formula  theory  remark  result
amorphous S0.71As0.29  r2SCAN+rVV10  a learned potential made the glass; its conductivities tend to be high  minimum thermal conductivity κ_min at 300 K from the Cahill model 0.31 W m-1 K-1; high-temperature minimum thermal conductivity (Cahill model) 0.31 W m-1 K-1; longitudinal sound speed cL 2.46 km/s; shear sound velocity 1.28 km/s
amorphous hafnium zirconium aluminum barium oxynitride (Hf0.53Zr0.26Al0.13Ba0.08O1.172N0.456)  r2SCAN+rVV10  a learned potential made the glass  harmonic cV at 100 K 0.132 J g⁻¹ K⁻¹; harmonic cV at 150 K 0.195 J g⁻¹ K⁻¹; harmonic cV at 200 K 0.246 J g⁻¹ K⁻¹; harmonic cV at 250 K 0.284 J g⁻¹ K⁻¹; harmonic cV at 300 K 0.312 J g⁻¹ K⁻¹; harmonic cV at 400 K 0.348 J g⁻¹ K⁻¹